Crystal & Case & Functional & Remark & Result \\
\hline
hydrogen-terminated germanium (110) with one Ge-H bond per top-layer atom & etch step (*Ge)(*GeH)2Ge• + PF5(g) → (*Ge)(*GeH)2GeF + PF4(g) (the dangling bond taking F from PF5), computational cell spanning 1.36 nm² in the surface plane & RPBE//r²SCAN+rVV10 & not checked against measurements; a state is metallic, and so sensitive to the k-mesh & reactant adsorption energy (negative if bound) 0.39 eV \\
hydroxylated α-cristobalite SiO$_{2}$(101) (single silanols, 4.9 OH/nm²) & reaction O-SiH3* + Me2NNH2 → O-SiH2(NHNMe2)* + H2 (co-reactant's ligand exchange; following O-H* + SiH3(NiPr2) → O-SiH3* + HNiPr2; the grafted Si is bonded to one O of the surface), calculated in a cell of 1.63 square nanometers & HSE06-D3(BJ)//r²SCAN+rVV10 & not checked against measurements & reactant adsorption energy (negative if bound) -0.93 eV; E(separated products) − E(separated reactants) -0.79 eV; reaction energy from separated reactants to separated products at the most favorable site found -1.11 eV; reaction energy ΔE from non-interacting reactants to adsorbed products, desorption not included -0.91 eV; ΔE for desorption of the volatile product 0.12 eV \\